LuCoIrGe2 [#119] by HSE06 => theoretical band gap 0.00 eV
BaPt2Zn2 [#139], under an applied pressure of 3 GPa by vdW-DF3-opt2 => theoretical band gap 0.00 eV
VFeCoSn [#216] by LDA => theoretical band gap 0.00 eV
Ir3Cu [R-3m], on the lattice of Ir3Pt by HSE03 => theoretical band gap 0.00 eV
ordered Sc0.25Al0.75N [#38], under an applied pressure of 4 GPa by DD-PBE0 => theoretical band gap 4.32 eV
TaNbMo [Imma], on the lattice of ZrNbMo by optB86b-vdW => theoretical band gap 0.00 eV
Ni3PdCd8 [Pm-3m] by PBEsol => theoretical band gap 0.00 eV
HfRhIrSn [#216] by HSE06 => theoretical band gap 0.00 eV
MgHgZnSe3 [#156] by LDA => theoretical band gap 0.17 eV
ordered In0.25Ga0.75Sb [#25] by r²SCANh => theoretical band gap 0.67 eV; vs experiment: In0.25Ga0.75Sb (alloy, F-43m): band gap 0.5 eV (polycrystal, 300 K, electrical and optical)
BiNbO4 [#60], using the BiVO4 cell parameters by PBEsol => theoretical band gap 2.38 eV; vs experiment: unstrained BiNbO4 (phase not stated): band gap 3.5 eV
AuCrS2 [#166], (10-10)-plane biaxial strain: +2% by HSE06 => theoretical band gap 1.71 eV
ScZnGaGe [Pmmm] by SCAN => theoretical band gap 0.00 eV
rock salt ZnO, uniaxially strained by +0.75% along [001] by GW (G0W0 from HSE06) (remark: doubtful: the differences between the cells may be largely numerical noise or rounding) => theoretical band gap 3.13 eV; vs experiment: unstrained ZnO (phase not stated): band gap 3.4 eV (Zn-excess phosphor)
Sn2Pb9Si [#156] by optB86b-vdW => theoretical band gap 0.00 eV
IrTeS2 [#12] by HISS => theoretical band gap 0.00 eV